According to r²SCAN, Ho₂HgPb₃ [Amm2, orthorhombic] has a width of the hyperbolic range of photon energy of 0.00 eV, a chroma C* of 2, a lightness L* of 82, a redness a* of 0.00, a yellowness b* of 2 and a least plasma energy over polarisations of 3.96 eV.
According to r²SCAN, Hf₄SiN₂ [Cmcm, orthorhombic] has a width of the hyperbolic range of photon energy of 0.00 eV, a chroma C* of 8, a lightness L* of 76, a redness a* of -1, a yellowness b* of 8 and a least plasma energy over polarisations of 2.16 eV.
At the r²SCAN level, Ti₅Ru [P4/mmm, tetragonal] shows a width of the hyperbolic range of photon energy of 0.00 eV, a chroma C* of 2, a lightness L* of 77, a redness a* of -1, a yellowness b* of -2 and a least plasma energy over polarisations of 2.85 eV.
At the r²SCAN level, Li₂PdIn [F4̄3m, cubic] shows a width of the hyperbolic range of photon energy of 0.00 eV, a chroma C* of 24, a lightness L* of 92, a redness a* of -4, a yellowness b* of 24 and a least plasma energy over polarisations of 7.39 eV.
At the r²SCAN level, Ti6CSe2 [P-62m] shows a width of the hyperbolic range of photon energy of 0.00 eV, a chroma C* of 5, a lightness L* of 80.9, a redness a* of 0.00, a yellowness b* of 5 and a least plasma energy over polarisations of 2.06 eV.
At the r²SCAN level, Hf₂Si [I4/mcm, tetragonal] shows a width of the hyperbolic range of photon energy of 0.00 eV, a chroma C* of 3, a lightness L* of 75, a redness a* of 0.00, a yellowness b* of 3 and a least plasma energy over polarisations of 2.82 eV.
At the r²SCAN level, YCu₂Sn₂ [P4/nmm, tetragonal] shows a width of the hyperbolic range of photon energy of 0.00 eV, a chroma C* of 3, a lightness L* of 80.1, a redness a* of -3, a yellowness b* of 1 and a least plasma energy over polarisations of 4.09 eV.
According to r²SCAN, TiNb₃S₆ [P6₃22, hexagonal] has a width of the hyperbolic range of photon energy of 0.00 eV, a chroma C* of 6, a lightness L* of 70, a redness a* of 2, a yellowness b* of 6 and a share of sunlight that a flat surface absorbs of 60 %.
At the r²SCAN level, CoCu₃Al₆ [P3m1, trigonal] shows a width of the hyperbolic range of photon energy of 0.18 eV, a chroma C* of 7, a lightness L* of 77, a redness a* of 2, a yellowness b* of -7 and a least plasma energy over polarisations of 2.86 eV.
At the r²SCAN level, Cr₂Mn₃Ga [P3̄m1, trigonal] shows a width of the hyperbolic range of photon energy of 0.00 eV, a chroma C* of 9, a lightness L* of 68, a redness a* of 7, a yellowness b* of -6 and a least plasma energy over polarisations of 3.55 eV.
At the r²SCAN level, Hf5Ge3 [P63/mcm] shows a width of the hyperbolic range of photon energy of 0.00 eV, a chroma C* of 5, a lightness L* of 77, a redness a* of -3, a yellowness b* of 4 and a least plasma energy over polarisations of 2.60 eV.
According to r²SCAN, Lu₄SiSe₃ [I4/mmm, tetragonal] has a width of the hyperbolic range of photon energy of 0.00 eV, a chroma C* of 6, a lightness L* of 60, a redness a* of -4, a yellowness b* of -4 and a least plasma energy over polarisations of 3.73 eV.